First-principles data

Crystal	Symmetry	Case	observed	Functional	Remark	Formation energy [eV atom⁻¹]
trigonal Hg<sub>5</sub>Pb<sub>3</sub>Te<sub>8</sub>	P3m1	-	-	PET-OMAD-S (machine-learned potential)	-	-0.1
orthorhombic Au<sub>2</sub>Cu<sub>2</sub>Mg<sub>6</sub>Ba	Amm2	-	-	DFT (PBEsol)	-	-0.3
pyrite-type PbO<sub>2</sub>	-	-	PbO2 (tetragonal, P42/mnm): formation enthalpy = -277 kJ/mol, or -0.957 eV/atom	optB86b-vdW	doubtful: it includes the strain energy of another functional's geometry	-1.0
trigonal Ti<sub>2</sub>Si<sub>2</sub>MoC<sub>5</sub>	P3m1	P3m1 configuration, 12% heteroatomic pairs	-	revTPSS	doubtful: it includes the strain energy of another functional's geometry	0.0
tetragonal Ag<sub>5</sub>Ti	P4/mmm	-	-	r2SCAN meta-GGA	-	0.0
tetragonal RuTaHf<sub>2</sub>	P4/mmm	-	-	RPA@PBEsol	doubtful: it includes the strain energy of another functional's geometry	-0.3
tetragonal In<sub>5</sub>IrFe<sub>4</sub>	P4/mmm	-	-	r2SCAN meta-GGA	doubtful: it includes the strain energy of another functional's geometry	0.3
tetragonal AlCu<sub>4</sub>La<sub>5</sub>	P4/mmm	-	-	HSE06 hybrid DFT	-	-0.2
monoclinic CdNaRbTe<sub>2</sub>	Cm	-	-	r2SCAN meta-GGA	doubtful: it includes the strain energy of another functional's geometry	-1.0
V6CrRu	Cmmm	-	-	BEEF-vdW	doubtful: it includes the strain energy of another functional's geometry	-0.2
monoclinic Fe<sub>10</sub>Mg<sub>2</sub>As<sub>3</sub>P	C2	-	-	MACE-MPA-0 (machine-learned potential)	doubtful: it relaxed to a cell whose proportions differ from the given one's by over 8%	-0.1
trigonal InZn<sub>2</sub>Sb<sub>2</sub>	P-3m1	-	-	DFT (PBEsol)	-	0.0
orthorhombic Al<sub>4</sub>Ti<sub>2</sub>NiRh	Imm2	-	-	SevenNet-0 (machine-learned potential)	doubtful: it relaxed to a cell whose proportions differ from the given one's by over 8%	-0.6
rhombohedral Sn<sub>2</sub>NiCu<sub>2</sub>Ag<sub>3</sub>	R3m	-	-	SevenNet-l3i5 (machine-learned potential)	-	0.0
tetragonal Al<sub>2</sub>CoIr<sub>2</sub>ReTi<sub>2</sub>	P-4m2	-	-	MACE-MPA-0 (machine-learned potential)	-	-0.7
rhombohedral NbTi<sub>2</sub>CrN<sub>4</sub>	R3m	-	-	r2SCAN meta-GGA	-	-1.5